Simulation summary

| Crystal | System | Functional | Remark | Result |
|---|---|---|---|---|
| the reaction O2* → 2 O* on Ru(10-15) precovered with 5.9 C2H5 per nm² | 1.35 nm² cell | RPBE//rev-vdW-DF2 | not checked against measurements; it may split as it lands; the layer rearranges into a lower form than its reference; the layer has a lower arrangement that the search missed; the search may have missed a lower arrangement of the layer | reaction energy with each species adsorbed separately -3.51 eV |
| clean Mo(110) surface | reaction [C4H9S]* + HfCl4 → Cl* + [C4H9S]HfCl3* at a full inhibitor layer of butanethiol (bound by BuSH → C4H9S* + ½ H2; 5.9 per nm²), less one molecule per cell,, 1.54 nm² supercell | rev-vdW-DF2//r2SCAN+rVV10 | not checked against measurements; the separated products may be too high | overall reaction energy, separated reactants to separated products 1.04 eV |
| methylated a-SiO2 (SiOCH model) with 2.8 Si-CH3 and 1.4 OH per nm² | reaction OH* + Si(OH)(OtBu)3 → C12H27O4Si* + H2O (Si(OH)(OtBu)3 = tris(tert-butoxy)(hydroxy)silane), 1.45 nm² supercell | optB88-vdW//r2SCAN+rVV10 | not checked against measurements; one patch of a glass that a learned potential made; the slab may have a lower form | reaction energy to the adsorbed products, relative to the separated reactants -1.19 eV; overall reaction energy, separated reactants to separated products -0.84 eV; energy of the separated products relative to the separated reactants, with surface annealing -0.99 eV; desorption energy of the gaseous by-product 0.35 eV |
| SiH4(ads) → SiH3(ads) + H(ads) on acetylacetonate-covered Rh(111) (1.3 ligands/nm²) | 1.57 nm² cell, acac: acetylacetonate | rev-vdW-DF2 | not checked against measurements; it may split as it lands; a bond is so stretched that an adsorbate may be little more than its pieces; an adsorbed state may be short-lived | reaction energy with each species adsorbed separately -2.52 eV |
| the reaction Al(CH3)I2* → Al(CH3)I* + I* on Cu(111) | - | rev-vdW-DF2 | this method puts whole depositions too far uphill; a bond is so stretched that an adsorbate may be little more than its pieces | reaction energy with each species adsorbed separately 0.01 eV |
| reaction Ni(EtCp)2* → Ni(cyclo[C(CHCH3)CHCHCHCH])(EtCp)* + H* on Ni/Si-terminated NiSi(111) | - | RPBE//rev-vdW-DF2 | this method puts whole depositions too far uphill | reaction energy with each species adsorbed separately -0.31 eV |
| hydrogen-terminated Si(001)-2×1 surface | reaction H* + H* → H2(g) (recombinative desorption; both atoms leave one Ge atom) with both atoms from the first of two neighbouring top atoms that aren't dimerised (GeH-H and GeH-H), 2.36 nm² surface cell | RPBE//r2SCAN+rVV10 | not checked against measurements | ΔE_rxn (separated products) 0.48 eV; reaction energy ΔE before by-product desorption, products adsorbed 0.93 eV |
| the reaction CH2CHO* → CHCHO* + H* on W(110) | - | rev-vdW-DF2 | not checked against measurements | reaction energy with each species adsorbed separately -0.54 eV |
| surface decomposition of CH3CC* to CH2CC* + H* on the Si termination of NiSi2(111) | - | RPBE//rev-vdW-DF2 | not checked against measurements | reaction energy with each species adsorbed separately 0.33 eV |
| formation of surface-bound cyclopentadienyl and SiH3 from adsorbed cyclo[CH(SiH3)CHCHCHCH] on the Ni termination of δ-Ni2Si(100) (lattice constants b < a < c) | - | RPBE//rev-vdW-DF2 | not checked against measurements | reaction energy with each species adsorbed separately -0.24 eV |
| Ir(111) + 1.0 O nm⁻² (terrace) | etch step *IrO + *O → IrO2(g) (the Ir is an adatom, and takes O from the terrace), 1.02 nm² surface cell | r2SCAN+rVV10 | not checked against measurements | E_rxn to the adsorbed product state 0.57 eV |
| clean Co(0001) surface | reaction HfCl4 → HfCl3* + Cl* at a full inhibitor layer of butanethiol (bound by BuSH → C4H9S* + ½ H2; 6.1 per nm²), less one molecule per cell,, 1.47 nm² supercell | r2SCAN+rVV10 | not checked against measurements | reaction energy to the adsorbed products, relative to the separated reactants -0.55 eV |